When PbMgS<sub>2</sub> (R3m) (at p = 2 GPa) is calculated with SevenNet-0 (machine-learned potential), the volume per atom is 27.1 Å3/atom. We ran PBEsol on Fe2Rh3In (P-3m1) (+1% biaxial strain in the (11-20) plane) and found that its DOS within ~0.2 eV of E<sub>F</sub> is 1.047 states/eV per atom, its spin polarization around the Fermi energy is -79.60 %, its maximum atom-resolved spin moment is 3.154 μB, its ΔE vs. the undeformed cell is 2.528 meV atom⁻¹ and its mean in-plane stress (negative in compression) is 2.850 GPa. We ran PBE+SOC on Ru<sub>5</sub>Rh (P-3m1) and found that its DOS within ~0.4 eV of E<sub>F</sub> is 0.950 states/eV per atom. When Cs2Ag2TiTe4 (P42/mcm) is calculated with PET-MAD-S 1.6 (machine-learned potential), the G<sub>H</sub> is 10.36 GPa, the Young's modulus E in the Hill approximation is 26.59 GPa, the C<sub>11</sub> is 37.87 GPa, the C<sub>12</sub> is 12.97 GPa, the C<sub>13</sub> is 14.19 GPa and the C<sub>33</sub> is 27.48 GPa. When Rb<sub>2</sub>AgSbO<sub>4</sub> (P2<sub>1</sub>/m) is calculated with PBEsol, the conduction-band effective mass is 0.44 m_e. When ordered Si<sub>0.5</sub>Ge<sub>2.5</sub>N<sub>4</sub> (Pm) (uniaxial strain ε = +0.75% along [001]) is calculated with PBEsol, the lowest zone-center optical phonon frequency (negative if imaginary) is 109.3 cm^-1. We ran PET-OMat-S (machine-learned potential) on Zr<sub>2</sub>Nb<sub>3</sub>C<sub>2</sub>N<sub>3</sub> (R3m) (at p = 6 GPa) and found that its volume per atom is 11.4 Å3/atom. We ran PBE on ordered Ga<sub>0.5</sub>Al<sub>0.5</sub>N (P3m1) and found that its m<sub>h</sub>* (harmonic average over directions) is 0.611 m_e. When rock-salt TiN (Fm-3m) (uniaxial strain ε = +2% along [001]) is calculated with LDA (remark: without LO-TO splitting), the highest-frequency Γ mode without LO–TO splitting is 560 cm^-1. We ran r2SCAN on Ba<sub>2</sub>YNi<sub>4</sub>O<sub>8</sub> (Cmmm) (remark: doubtful: it includes the strain energy of another functional's geometry) and found that its formation energy is -2.02 eV/atom. When ordered Cd<sub>0.5</sub>Zn<sub>0.5</sub>S (P-4m2) is calculated with PBE, the calculated band gap E<sub>g</sub> is 1.36 eV. We ran HSE06 on SrTi2SnO6 (R32) and found that its calculated minimum direct energy gap is 2.341 eV. We ran PBEsol on ordered Cd<sub>0.25</sub>Mg<sub>0.25</sub>Zn<sub>0.5</sub>Se (P-42m) (+0.8% (110) biaxial strain) and found that its conduction-band effective mass is 0.10 m_e. We ran GFN1-xTB (tight binding) on SbGa<sub>5</sub>As<sub>6</sub> (P31m) and found that its volume per atom is 24.9 Å3/atom. When K<sub>2</sub>OsCl<sub>4</sub>Br<sub>2</sub> (Imm2) (at p = 1 GPa) is calculated with PBEsol, the DOS within ~0.2 eV of E<sub>F</sub> is 0.506 states/eV per atom, the spin polarization around the Fermi energy is -95.42 % and the maximum atom-resolved spin moment is 1.396 μB. When HgTlTe (Pnma) is calculated with PBEsol, the density is 10.19 g cm⁻³, the mean nearest-neighbor separation is 3.121 Å, the unit cell dimension a is 7.445 Å, the b is 4.800 Å, the c-axis length is 9.713 Å and the mean distance between the mercury site and the 4 closest atoms is 3.100 Å. When ordered Al<sub>1.5</sub>Ga<sub>1.5</sub>N<sub>2</sub>As (P3m1) is calculated with PBEsol, the density is 4.839 g cm⁻³, the mean nearest-neighbor separation is 1.998 Å, the unit cell dimension a is 3.386 Å, the c-axis length is 17.14 Å and the mean first-shell distance at the Al site is 1.975 Å. We ran PBEsol on NaCu3S2 (C2/m) and found that its Debye temperature derived from elastic moduli is 252.7 K. When ordered Cs<sub>0.5</sub>Rb<sub>0.5</sub>Cl<sub>0.5</sub>I<sub>0.5</sub> (P4mm) is calculated with PBEsol, the calculated band gap E<sub>g</sub> is 4.10 eV. When Mn<sub>2</sub>AgF<sub>6</sub> (P321) is calculated with PBE+U, the unit cell dimension a is 9.467 Å and the c-axis length is 4.772 Å. When HfZrO4 (R-3m) is calculated with PBE, the conduction-band effective mass is 0.91 m_e. When TaMoN<sub>2</sub> (Imm2) is calculated with PET-OMAD-S (machine-learned potential), the volume per atom is 10.2 Å3/atom. When ordered Ga<sub>0.5</sub>Al<sub>0.125</sub>In<sub>0.375</sub>P (R3m) is calculated with LDA, the density is 4.330 g cm⁻³, the mean nearest-neighbor separation is 2.370 Å, the unit cell dimension a is 7.858 Å, the c-axis length is 19.33 Å and the mean distance between the phosphorus site and the 4 closest atoms is 2.411 Å. We ran PBEsol on ordered Ba<sub>0.5</sub>Sr<sub>0.5</sub>HfO<sub>3</sub> (Amm2) (remark: without LO-TO splitting) and found that its highest-frequency Γ mode without LO–TO splitting is 775 cm^-1.